DFT results

| compound | symmetry | method | remark | formation enthalpy [eV atom⁻¹] |
|---|---|---|---|---|
| Sr3PbO4 | I4mm | SCAN | doubtful: it includes the strain energy of another functional's geometry | -2.38 |